Computed values

Formula; Symmetry; Case; Functional; Remark; E_surf [J m⁻²]
PdTe2 (palladium ditelluride); #205; (001)-oriented surface, 6.6 Å film; LDA; doubtful: it includes the strain energy of another functional's geometry; 0.52
BeZnSnGeP4; #82; (100)-oriented surface, 5.4 Å film; PET-OMAD-S (machine-learned potential); -; 0.95
Nb2WRuN3; #44; (100)-oriented surface, 10.5 Å film; PET-MAD-S 1.6 (machine-learned potential); -; 1.76
NaBeAs; #194; (11-20)-oriented surface, 7.6 Å film; PBE; -; 0.98
SrZrO2; R3m; (11-20) surface, 3.6 Å film; r²SCAN; -; 0.49
monoclinic digallium trisulfide; -; (010)-oriented surface, 9.5 Å film; PET-OMAD-S (machine-learned potential); -; 0.48
TiNbSi4; #38; (010)-oriented surface, 7.1 Å film; PET-MAD-S 1.6 (machine-learned potential); -; 2.16
B2 NiAl; Pm-3m; (110) surface, 12.1 Å film; optB86b-vdW; doubtful: it includes the strain energy of another functional's geometry; 1.82